DFT results

compound & space group & functional & remark & heat of formation [eV atom⁻¹] \\
\hline
rhombohedral BaGa2H6 & R3m & r2SCAN+rVV10 & - & -0.15 \\
Y2Hf2O7 & C2/m & r2SCAN & - & -3.84 \\
orthorhombic Ta2AlCo5 & C222 & LAK & doubtful: it includes the strain energy of another functional's geometry & 0.01 \\
monoclinic GaIn4AsN4 & Cm & r2SCAN+SOC & doubtful: it includes the strain energy of another functional's geometry & -0.10 \\
orthorhombic BaCa2FeO5 & Immm & HSE06 & - & -2.41 \\
orthorhombic V5Au & Cmmm & HSE06 & - & -0.06 \\
Y2In3Al3 & Pmmm & LDA & - & -0.47 \\
rhombohedral In7P2Sb5 & R3m & PBEsol+D3(BJ) & doubtful: it includes the strain energy of another functional's geometry & 0.02 \\
tetragonal Rb2Li2SeTe & P4mm & PET-OMAD-S (machine-learned potential) & - & -1.12 \\
cubic Hf3InN4 & Pm-3m & r2SCAN & - & -1.26 \\
tetragonal Ti2MoNbRu4 & P4/mmm & r2SCAN & - & -0.37 \\
triclinic BaAg2HfSeS3 & P1 & AM05 & - & -1.05 \\